Task: estimate the RPBE result for Al<sub>5</sub>InN<sub>6</sub> in P31m, #157.
Answer: theoretical E<sub>g</sub> 3.3 eV

Task: estimate the MACE-MPA-0+D3(BJ) (machine-learned potential) result for a sheet of Cl<sub>2</sub>O<sub>2</sub>TiZn in Pmm2, #25 (1 layer).
Answer: ΔH<sub>f</sub> -2.1 eV per atom